Relaxed structures from a DFT study of these cases, among others:
- the reaction 1/2 Cl2(g) → Cl(surface) on Ge(111), with one Cl on each top Ge atom, after adsorbing 1.6 Cl per nm²
- the reaction Cl(g) → Cl(surface) on Ge(111), with one Cl on each top Ge atom, after adsorbing 1.6 Cl per nm²
- the reaction HCl(g) → Cl(surface) + 1/2 H2(g) on Ge(111), with one Cl on each top Ge atom, after adsorbing 1.6 Cl per nm²
- the removal of one surface atom as GeCl(g) on Ge(111), with one Cl on each top Ge atom, after adsorbing 1.6 Cl per nm²
- the removal of one surface atom as GeCl2(g) on Ge(111), with one Cl on each top Ge atom, after adsorbing 1.6 Cl per nm²
- the removal of one surface atom as GeCl4(g) on Ge(111), with one Cl on each top Ge atom, after adsorbing 1.6 Cl per nm²
- the reaction 1/2 Cl2(g) → Cl(surface) on Ge(111), with one Cl on each top Ge atom, after adsorbing 3.2 Cl per nm²
- the reaction Cl(g) → Cl(surface) on Ge(111), with one Cl on each top Ge atom, after adsorbing 3.2 Cl per nm²

They can include metastable forms and reference structures, such as a clean host or a free molecule. Learned potentials proposed many of the starting structures, and made any amorphous part.

The starting surface (Cl9Ge54H9), relaxed in r2SCAN+rVV10 with the first 27 atoms held:
72
Lattice="11.9997 0 0 -5.9999 10.3921 0 0 0 30" pbc="T T F"
H 0 0 2
H 4 0 2
H 8 0 2
H -2 3.464 2
H 2 3.464 2
H 6 3.464 2
H -4 6.928 2
H 0 6.928 2
H 4 6.928 2
Ge 0 0 3.541
Ge 4 0 3.541
Ge 8 0 3.541
Ge -2 3.464 3.541
Ge 2 3.464 3.541
Ge 6 3.464 3.541
Ge -4 6.928 3.541
Ge 0 6.928 3.541
Ge 4 6.928 3.541
Ge 0 2.309 4.357
Ge 4 2.309 4.357
Ge 8 2.309 4.357
Ge -2 5.773 4.357
Ge 2 5.773 4.357
Ge 6 5.773 4.357
Ge -4 9.237 4.357
Ge 0 9.237 4.357
Ge 4 9.237 4.357
Ge 0 2.309 6.793
Ge 3.999 2.308 6.793
Ge 8 2.308 6.793
Ge -2 5.773 6.793
Ge 2 5.773 6.793
Ge 6 5.773 6.793
Ge -3.999 9.237 6.793
Ge 0 9.237 6.793
Ge 4 9.237 6.793
Ge 1.999 1.154 7.612
Ge 6 1.154 7.612
Ge 10 1.154 7.612
Ge 0 4.618 7.612
Ge 4 4.618 7.612
Ge 8 4.618 7.612
Ge -2 8.082 7.613
Ge 2 8.082 7.612
Ge 6 8.083 7.612
Ge 1.999 1.155 10.061
Ge 6 1.155 10.06
Ge 9.999 1.155 10.061
Ge -0.001 4.62 10.061
Ge 3.998 4.618 10.06
Ge 7.998 4.619 10.061
Ge -2.001 8.082 10.062
Ge 1.998 8.083 10.06
Ge 5.999 8.084 10.06
Ge -0.001 0 10.838
Ge 4 0 10.836
Ge 7.999 0 10.836
Ge -2.001 3.464 10.836
Ge 1.998 3.464 10.837
Ge 5.999 3.464 10.836
Ge -4.001 6.928 10.837
Ge -0.001 6.928 10.839
Ge 3.999 6.927 10.834
Cl 4.001 -0.001 12.99
Cl 8 -0.001 12.991
Cl -1.999 3.461 12.991
Cl 2 3.463 12.991
Cl 6.001 3.462 12.991
Cl -4.001 6.927 12.992
Cl 0.001 6.927 12.994
Cl 4.002 6.927 12.988
Cl 5.999 10.391 12.993

The surface at one coverage (Cl11Ge54H9), relaxed in r2SCAN+rVV10 with the first 27 atoms held:
74
Lattice="11.9997 0 0 -5.9999 10.3921 0 0 0 30" pbc="T T F"
H 0 0 2
H 4 0 2
H 8 0 2
H -2 3.464 2
H 2 3.464 2
H 6 3.464 2
H -4 6.928 2
H 0 6.928 2
H 4 6.928 2
Ge 0 0 3.541
Ge 4 0 3.541
Ge 8 0 3.541
Ge -2 3.464 3.541
Ge 2 3.464 3.541
Ge 6 3.464 3.541
Ge -4 6.928 3.541
Ge 0 6.928 3.541
Ge 4 6.928 3.541
Ge 0 2.309 4.357
Ge 4 2.309 4.357
Ge 8 2.309 4.357
Ge -2 5.773 4.357
Ge 2 5.773 4.357
Ge 6 5.773 4.357
Ge -4 9.237 4.357
Ge 0 9.237 4.357
Ge 4 9.237 4.357
Ge 0 2.299 6.836
Ge 3.93 2.35 6.752
Ge 8.07 2.35 6.752
Ge -2.008 5.778 6.836
Ge 2.009 5.778 6.836
Ge 6 5.787 6.811
Ge -4.012 9.23 6.811
Ge 0 9.156 6.752
Ge 4.013 9.23 6.811
Ge 6 1.154 7.117
Ge 2.016 1.13 7.672
Ge 9.985 1.13 7.672
Ge 0 4.618 7.657
Ge 4.03 4.617 7.673
Ge 7.971 4.617 7.673
Ge -2.014 8.108 7.672
Ge 2.014 8.108 7.672
Ge 6 8.082 7.707
Cl 6.001 1.158 9.312
Ge 2.076 1.14 10.137
Ge 9.925 1.14 10.137
Ge 0.001 4.618 10.116
Ge 4.051 4.56 10.138
Ge 7.95 4.56 10.138
Ge -1.974 8.155 10.137
Ge 1.975 8.155 10.137
Ge 6 8.082 10.198
Ge 0 0.05 10.872
Ge 2.009 3.459 10.869
Ge 9.992 3.459 10.869
Ge -3.956 6.903 10.873
Ge 0 6.938 10.869
Ge 3.957 6.903 10.873
Ge 6 3.554 11.334
Ge -2.078 10.347 11.332
Ge 2.079 10.346 11.332
Ge 6 1.154 12.064
Cl 0.001 0.294 13.009
Cl 2.093 3.41 13.026
Cl 9.907 3.41 13.026
Cl -3.746 6.782 13.01
Cl 3.746 6.781 13.01
Cl 0 7.035 13.026
Cl 6.001 4.455 13.287
Cl -2.859 9.896 13.285
Cl 2.86 9.895 13.284
Cl 6.001 1.153 14.202

The surface at one coverage (Cl13Ge54H9), relaxed in r2SCAN+rVV10 with the first 27 atoms held:
76
Lattice="11.9997 0 0 -5.9999 10.3921 0 0 0 30" pbc="T T F"
H 0 0 2
H 4 0 2
H 8 0 2
H -2 3.464 2
H 2 3.464 2
H 6 3.464 2
H -4 6.928 2
H 0 6.928 2
H 4 6.928 2
Ge 0 0 3.541
Ge 4 0 3.541
Ge 8 0 3.541
Ge -2 3.464 3.541
Ge 2 3.464 3.541
Ge 6 3.464 3.541
Ge -4 6.928 3.541
Ge 0 6.928 3.541
Ge 4 6.928 3.541
Ge 0 2.309 4.357
Ge 4 2.309 4.357
Ge 8 2.309 4.357
Ge -2 5.773 4.357
Ge 2 5.773 4.357
Ge 6 5.773 4.357
Ge -4 9.237 4.357
Ge 0 9.237 4.357
Ge 4 9.237 4.357
Ge -0.057 2.342 6.797
Ge 4.059 2.33 6.756
Ge 7.995 2.315 6.823
Ge -2.008 5.775 6.823
Ge 2.002 5.78 6.804
Ge 5.977 5.786 6.843
Ge -3.988 9.176 6.756
Ge 0.038 9.216 6.767
Ge 3.996 9.232 6.804
Ge 2.01 1.149 7.29
Ge 5.994 1.108 7.616
Ge -1.962 8.111 7.616
Ge 9.983 1.135 7.663
Ge 0.008 4.643 7.663
Ge 3.961 4.597 7.675
Ge 7.982 4.629 7.672
Ge 2.027 8.067 7.698
Ge 5.999 8.128 7.676
Cl 2.186 1.047 9.496
Ge 5.734 0.747 10.02
Ge -1.78 8.516 10.019
Ge 9.926 1.19 10.12
Ge 3.928 4.48 10.147
Ge -0.067 4.665 10.12
Ge 7.889 4.683 10.132
Ge 6.084 8.215 10.147
Ge 2.143 8 10.189
Ge 5.88 3.19 10.839
Ge 9.904 3.519 10.827
Ge -0.007 7.039 10.829
Ge -3.822 7.169 10.839
Ge 1.9 10.343 10.829
Ge 4.194 6.816 10.896
Ge 11.74 0.018 11.336
Ge 1.855 3.68 11.336
Ge 1.476 1.457 12.437
Cl 3.374 0.359 12.509
Cl 7.508 0.108 12.951
Cl 5.857 3.297 12.992
Cl -1.899 3.405 12.982
Cl 4.437 6.675 13.028
Cl -3.927 7.135 12.992
Cl -0.34 7.3 12.951
Cl 1.767 4.777 13.209
Cl 4.745 9.938 13.209
Ge 1.333 1.542 14.918
Cl 3.124 2.479 15.617
Cl -4.59 9.915 15.62
Cl -0.319 2.501 15.857

The surface at one coverage (Cl15Ge54H9), relaxed in r2SCAN+rVV10 with the first 27 atoms held:
78
Lattice="11.9997 0 0 -5.9999 10.3921 0 0 0 30" pbc="T T F"
H 0 0 2
H 4 0 2
H 8 0 2
H -2 3.464 2
H 2 3.464 2
H 6 3.464 2
H -4 6.928 2
H 0 6.928 2
H 4 6.928 2
Ge 0 0 3.541
Ge 4 0 3.541
Ge 8 0 3.541
Ge -2 3.464 3.541
Ge 2 3.464 3.541
Ge 6 3.464 3.541
Ge -4 6.928 3.541
Ge 0 6.928 3.541
Ge 4 6.928 3.541
Ge 0 2.309 4.357
Ge 4 2.309 4.357
Ge 8 2.309 4.357
Ge -2 5.773 4.357
Ge 2 5.773 4.357
Ge 6 5.773 4.357
Ge -4 9.237 4.357
Ge 0 9.237 4.357
Ge 4 9.237 4.357
Ge -0.001 2.289 6.747
Ge 3.999 2.289 6.747
Ge 7.999 2.289 6.747
Ge -2.001 5.76 6.756
Ge 1.999 5.76 6.756
Ge 5.999 5.76 6.756
Ge -4.001 9.291 6.902
Ge -0.001 9.291 6.902
Ge 3.999 9.291 6.902
Ge -0.001 4.591 7.51
Ge 3.999 4.591 7.51
Ge 7.999 4.591 7.51
Ge -2.001 8.044 7.601
Ge 1.999 8.044 7.601
Ge 5.999 8.044 7.601
Ge 1.999 1.279 7.757
Ge 5.999 1.279 7.757
Ge 9.999 1.279 7.757
Ge -0.001 4.056 9.88
Ge 3.999 4.056 9.88
Ge 7.999 4.056 9.88
Ge 1.999 2.611 9.977
Ge 5.999 2.612 9.976
Ge 9.999 2.612 9.976
Ge -2 7.491 9.975
Ge 2 7.49 9.975
Ge 6 7.49 9.975
Ge 0 6.325 10.807
Ge 4 6.325 10.807
Ge 8 6.325 10.807
Cl -1.999 9.401 11.01
Cl 2.001 9.401 11.009
Cl 6.001 9.401 11.009
Cl 1.998 1.592 11.87
Cl 5.998 1.592 11.87
Cl 9.998 1.592 11.87
Ge -0.001 6.34 13.266
Ge 3.999 6.34 13.267
Ge 7.999 6.34 13.266
Cl -0.009 4.211 13.685
Cl 3.989 4.212 13.685
Cl 7.989 4.211 13.685
Ge -2.001 7.158 14.389
Ge 1.999 7.159 14.389
Ge 5.999 7.159 14.389
Cl -2.01 9.292 14.579
Cl 1.991 9.293 14.577
Cl 5.99 9.293 14.577
Cl -1.998 6.333 16.364
Cl 2.002 6.337 16.365
Cl 6.002 6.337 16.365

The surface at one coverage (Cl17Ge54H9), relaxed in r2SCAN+rVV10 with the first 27 atoms held:
80
Lattice="11.9997 0 0 -5.9999 10.3921 0 0 0 30" pbc="T T F"
H 0 0 2
H 4 0 2
H 8 0 2
H -2 3.464 2
H 2 3.464 2
H 6 3.464 2
H -4 6.928 2
H 0 6.928 2
H 4 6.928 2
Ge 0 0 3.541
Ge 4 0 3.541
Ge 8 0 3.541
Ge -2 3.464 3.541
Ge 2 3.464 3.541
Ge 6 3.464 3.541
Ge -4 6.928 3.541
Ge 0 6.928 3.541
Ge 4 6.928 3.541
Ge 0 2.309 4.357
Ge 4 2.309 4.357
Ge 8 2.309 4.357
Ge -2 5.773 4.357
Ge 2 5.773 4.357
Ge 6 5.773 4.357
Ge -4 9.237 4.357
Ge 0 9.237 4.357
Ge 4 9.237 4.357
Ge 3.997 2.279 6.741
Ge 8.002 2.284 6.747
Ge 2.004 5.761 6.749
Ge 0.002 2.301 6.754
Ge -2.002 5.77 6.769
Ge 5.998 5.76 6.758
Ge -3.989 9.273 6.927
Ge -0.023 9.28 6.905
Ge 4.008 9.3 6.893
Ge 0 4.611 7.526
Ge 4 4.579 7.496
Ge 8 4.587 7.503
Ge 1.999 8.06 7.549
Ge 5.994 8.045 7.615
Ge 5.999 1.268 7.744
Ge -1.996 8.022 7.711
Ge 1.996 1.27 7.755
Ge 10.006 1.284 7.765
Ge 4.001 4.034 9.86
Ge 7.994 4.032 9.866
Ge 0.016 4.082 9.905
Ge 2.017 7.479 9.886
Ge 1.994 2.607 9.966
Ge 5.997 2.59 9.958
Ge 10.015 2.624 9.993
Ge 5.988 7.473 9.987
Ge -1.991 7.477 10.153
Ge 3.977 6.3 10.765
Ge 7.949 6.27 10.843
Ge 0.095 6.345 10.913
Cl 2.065 9.384 10.953
Cl -2.045 9.411 11.121
Cl 6.006 9.356 11.071
Cl 6.003 1.565 11.847
Cl 1.929 1.605 11.871
Cl 10.018 1.631 11.905
Ge 3.473 6.251 13.167
Ge 7.558 6.191 13.276
Ge 0.925 6.502 13.281
Cl 3.822 4.137 13.572
Cl 7.737 4.108 13.791
Cl 0.228 4.687 14.206
Cl -2.721 7.17 14.175
Cl 2.165 9.792 14.333
Ge 5.48 7.055 14.409
Cl 3.872 0.403 14.597
Cl 5.754 9.162 14.658
Ge 0.744 8.303 14.984
Ge -0.984 9.715 16.036
Cl 5.523 6.167 16.357
Cl 1.686 7.285 16.637
Cl 6.115 0.735 17.193
Cl -2.276 8.656 17.351

The surface at one coverage (Cl21Ge54H9), relaxed in r2SCAN+rVV10 with the first 27 atoms held:
84
Lattice="11.9997 0 0 -5.9999 10.3921 0 0 0 30" pbc="T T F"
H 0 0 2
H 4 0 2
H 8 0 2
H -2 3.464 2
H 2 3.464 2
H 6 3.464 2
H -4 6.928 2
H 0 6.928 2
H 4 6.928 2
Ge 0 0 3.541
Ge 4 0 3.541
Ge 8 0 3.541
Ge -2 3.464 3.541
Ge 2 3.464 3.541
Ge 6 3.464 3.541
Ge -4 6.928 3.541
Ge 0 6.928 3.541
Ge 4 6.928 3.541
Ge 0 2.309 4.357
Ge 4 2.309 4.357
Ge 8 2.309 4.357
Ge -2 5.773 4.357
Ge 2 5.773 4.357
Ge 6 5.773 4.357
Ge -4 9.237 4.357
Ge 0 9.237 4.357
Ge 4 9.237 4.357
Ge -0.001 2.293 6.735
Ge 3.999 2.293 6.735
Ge 7.999 2.292 6.735
Ge -4.001 9.232 6.8
Ge -0.001 9.232 6.8
Ge 3.999 9.232 6.8
Ge -2.001 5.72 6.856
Ge 1.999 5.719 6.855
Ge 5.999 5.719 6.855
Ge 1.999 1.155 7.574
Ge 5.999 1.156 7.574
Ge 9.999 1.155 7.574
Ge -2.001 8.071 7.559
Ge 1.999 8.07 7.559
Ge 5.999 8.07 7.559
Ge -0.001 4.561 7.694
Ge 3.999 4.561 7.694
Ge 7.999 4.561 7.694
Cl -2.001 8.261 9.715
Cl 1.999 8.261 9.714
Cl 5.999 8.26 9.714
Ge 1.998 2.164 9.808
Ge 5.998 2.164 9.808
Ge 9.998 2.164 9.808
Ge -0.002 3.579 9.97
Ge 3.998 3.579 9.97
Ge 7.998 3.579 9.97
Cl 2 0.892 11.577
Cl 6.001 0.892 11.578
Cl 10 0.892 11.578
Cl -0.002 6.621 12.101
Cl 3.998 6.621 12.101
Cl 7.998 6.621 12.101
Ge -0.002 4.474 12.255
Ge 3.998 4.474 12.255
Ge 7.998 4.474 12.254
Cl -2.003 9.253 13.503
Cl 1.997 9.253 13.505
Cl 5.997 9.252 13.503
Ge -2.002 3.931 13.57
Ge 1.998 3.931 13.57
Ge 5.998 3.931 13.57
Ge 2.001 1.843 14.931
Ge 6 1.843 14.931
Ge 10.001 1.843 14.931
Ge 0.001 0.439 14.957
Ge 4.001 0.44 14.957
Ge 8.001 0.44 14.959
Cl -2 5.533 15.009
Cl 2 5.532 15.01
Cl 6 5.533 15.009
Cl -1.999 9.833 16.849
Cl 6 9.833 16.849
Cl 1.997 2.616 16.943
Cl 5.996 2.617 16.943
Cl 9.998 2.617 16.943
Cl 2.001 9.835 16.851
